Simulation summary

Within r2SCAN+rVV10 with HSE06 band edges, GaTe on HfS2 (remark: this method failed a lab check: barrier for holes) is found to have a hole barrier from the lower sheet into the upper of -1.20 eV.
the cubic AlAs(111)A/tetragonal TlInSe2(100) heterojunction was studied in r2SCAN+rVV10 with HSE06 band edges, where its valence offset (film less substrate) equals -0.618 eV and its conduction offset (film less substrate) equals 0.414 eV.
Within r2SCAN+rVV10, I41/amd Sn(100) on F-43m AlSb(110) (remark: this method failed a lab check: work of separation) is found to have a work of separation of 0.735 J/m².
Fm-3m Cu(111) on P63/mmc Ta2GaC(0001) was studied in r2SCAN+rVV10, where its work of separation equals 4.52 J/m², its shortest distance across equals 2.48 Å and its contact potential equals -0.235 eV.
a ZrSiSe contact to 1L MoSSe (S side down) was studied in r2SCAN+rVV10 with HSE06 band edges (remark: this method failed a lab check: a barrier's change between two contacts, against spectra), where its electron barrier equals 0.621 eV and its hole barrier equals 1.33 eV.
a tetragonal NbPd3(001)/monoclinic Bi2Se3O10(100) junction was studied in r2SCAN+rVV10, where its shortest distance across equals 1.94 Å and its interface dipole equals -1.29 eV.
Within r2SCAN+rVV10, a hexagonal BN(0001)/cubic MgO(100) junction is found to have a work of separation of 0.399 J/m², a shortest distance across of 2.90 Å and an interface dipole of -0.127 eV.
amorphous P0.7Si0.3O2.35 on 4H-SiC was studied in r2SCAN with hybrid band edges (remark: a learned potential made the glass; this method failed a lab check: barrier for electrons), where its electron barrier equals 4.76 eV.
Within r2SCAN+rVV10, an orthorhombic SrGd2O4(001)/cubic Ge(110) junction, coincidence cell 2 is found to have a work of separation of 1.30 J/m², a shortest distance across of 1.90 Å and an interface dipole of -1.77 eV.
Within r2SCAN+rVV10, a tetragonal Pd4Se(100)/cubic Si(100) junction, coincidence cell 3 (remark: this method failed a lab check: work of separation) is found to have a work of separation of 4.15 J/m².
the cubic Ta(111)/tetragonal AlGaAs2(100) [zincblende (110)] interface, coincidence cell 4 was studied in r2SCAN+rVV10 with HSE06 band edges (remark: this method failed a lab check: a barrier's change between two metals on one substrate), where its electron barrier equals 0.939 eV and its hole barrier equals 0.811 eV.
Within r2SCAN+rVV10, a rhombohedral Bi(0001)/tetragonal YSi2(101) junction, coincidence cell 4 is found to have a work of separation of 0.785 J/m², a shortest distance across of 2.83 Å and a contact potential of 0.409 eV.
a cubic NaF(100)/tetragonal SnO2(110) junction, coincidence cell 2 was studied in r2SCAN+rVV10, where its work of separation equals 1.01 J/m², its shortest distance across equals 2.11 Å and its interface dipole equals -3.78 eV.
Within r2SCAN+rVV10 with HSE06 band edges, the cubic Cu3NbS4(100)/tetragonal Cu2CdSnS4(001) heterojunction is found to have a valence offset (film less substrate) of -0.618 eV and a conduction offset (film less substrate) of 0.890 eV.
Within r2SCAN+rVV10 with HSE06 band edges, PdSe2 on MoSe2 (remark: this method failed a lab check: barrier for holes) is found to have a hole barrier from the lower sheet into the upper of 0.328 eV.
Within r2SCAN+rVV10, a Bi(01-12) contact to 1L antimonene is found to have a unrelaxed work of separation of 0.345 J/m², a spacing of 3.48 Å, a work function of the contact of 4.14 eV and a change of vacuum level on adding the sheet of 0.0382 eV.
a cubic Na(100)/tetragonal ZrS(001) junction was studied in r2SCAN+rVV10, where its work of separation equals 0.472 J/m², its shortest distance across equals 2.77 Å and its contact potential equals -0.667 eV.
P63/mmc ScAl3C3(0001) on Fd-3m Ge(111) was studied in r2SCAN+rVV10, where its work of separation equals 1.75 J/m², its shortest distance across equals 2.17 Å and its interface dipole equals -2.97 eV.
a cubic LaRh2(111)/cubic Li2S(111) junction was studied in r2SCAN+rVV10 (remark: this method failed a lab check: work of separation), where its work of separation equals 1.22 J/m².
Within r2SCAN+rVV10 with HSE06 band edges, Pbca HfO2(010) on Fm-3m ZrO2(110), fit 2 is found to have a valence offset (film less substrate) of 0.115 eV and a conduction offset (film less substrate) of 1.13 eV.
Within DFT (r2SCAN), Hf3Si/amorphous HfO2 (remark: a learned potential made the glass; this method failed a lab check: effective work function on HfO₂) is found to have an effective work function of 3.50 eV.
Within r2SCAN+rVV10 with HSE06 band edges, the cubic Cu(111)/orthorhombic SrN6(001) interface, coincidence cell 4 (remark: this method failed a lab check: a barrier's change between two metals on one substrate) is found to have an electron barrier of 1.84 eV and a hole barrier of 3.08 eV.
Within r2SCAN+rVV10, Fm-3m Pt(100) on Pa-3 RuSe2(100) is found to have a shortest distance across of 2.31 Å and an interface dipole of 1.08 eV.
Within r2SCAN+rVV10, a rhombohedral LiPb(10-11)/monoclinic Bi2Se3O10(11-1) junction is found to have a shortest distance across of 1.88 Å and an interface dipole of -1.12 eV.